Computed values

r²SCAN gives orthorhombic Be4CdS2Se3 (space group Imm2) (-1.5% uniaxial strain along [010]) a total energy per atom referenced to zero strain of 1.604 meV per atom and a σ_uniaxial (tensile > 0) of -1.931 GPa.